magnesium nitride (Mg3N2) [R-3c, #167] / DFT (r2SCAN) / softest optical mode frequency at q = 0 (negative if unstable): 229.1 cm⁻¹ / lattice thermal conductivity (κ_xx + κ_yy + κ_zz)/3 at room temperature: 16.72 W/mK / basal-plane (⊥ c) lattice thermal conductivity at room temperature: 16.30 W/mK / lattice contribution to the c-axis thermal conductivity at room temperature: 17.56 W/mK / κ_l,avg (300 K, no isotope scattering): 17.53 W/mK
V4CN3 [P2/m, #10] / DFT-PBEsol / softest optical mode frequency at q = 0 (negative if unstable): 239.5 cm⁻¹ / electron-phonon coupling constant λ: 0.456 / mean free path l_e of conduction electrons at room temperature: 5.114 nm
HfIn2Ga [I-4m2], on the lattice of HfIn2Al / PET-OMat-S (machine-learned potential) / softest optical mode frequency at q = 0 (negative if unstable): 62.65 cm⁻¹
Y2HfAs3 [P-3m1, #164] / hybrid DFT (HSE06) / softest optical mode frequency at q = 0 (negative if unstable): 88.10 cm⁻¹